Calculations on Mg2Ti [P6/mmm, #191] with GGA-PBEsol yield a Debye characteristic temperature from elastic data of 419.9 K. With GGA-PBEsol, we obtain for AcK2SbS4 [P2/m, #10] a Debye characteristic temperature from elastic data of 255.0 K. With GGA-PBEsol, we obtain for AgLu4LaS8 [R3m, #160] a Debye characteristic temperature from elastic data of 208.8 K. Calculations on InBa3O5 [I4/mcm, #140] with GGA-PBEsol yield a Debye characteristic temperature from elastic data of 271.2 K. Calculations on Sc2PSe [P4/mmm, #123] with GGA-PBEsol yield a Debye characteristic temperature from elastic data of 473.8 K. With PBEsol+D3(BJ), we obtain for CaKRbH4 [I4mm, #107] a Debye characteristic temperature from elastic data of 328.0 K. Calculations on AuK2P [Cmcm, #63] with DFT-LDA yield a Debye characteristic temperature from elastic data of 187.3 K. With HSE, we obtain for RuIrW2 [P4/mmm, #123] a Debye characteristic temperature from elastic data of 416.2 K. Calculations on cotunnite-type plumbous bromide [Pnma, #62] with GGA-PBEsol yield a Debye characteristic temperature from elastic data of 112.5 K. Calculations on SnZrBa4O8 [Cmmm, #65] with rigid-ion Morse (force field) yield a Debye characteristic temperature from elastic data of 369.7 K. With GGA-PBEsol, we obtain for FeNaO3 [R-3c, #167] (remark: not the ground state) a Debye characteristic temperature from elastic data of 628.9 K. Calculations on BiCuSrSe3 [P2_1/m, #11] with GGA-PBEsol yield a Debye characteristic temperature from elastic data of 214.3 K. Calculations on AuZr [P4/nmm, #129] with GGA-PBEsol yield a Debye characteristic temperature from elastic data of 280.8 K. Calculations on IrIn2 [P4/mmm] with AM05 yield a Debye characteristic temperature from elastic data of 247.5 K. Calculations on barium metatantalate (BaTa2O6) [P-31m, #162] with r²SCAN yield a Debye characteristic temperature from elastic data of 317.3 K. Calculations on ZnCd2Mg2Te5 [R3m, #160] with GGA-PBEsol yield a Debye characteristic temperature from elastic data of 175.4 K.